Pb3Os2O8 (lead osmium oxide) in No. 3; r²SCAN; net moment 0.00 μB/atom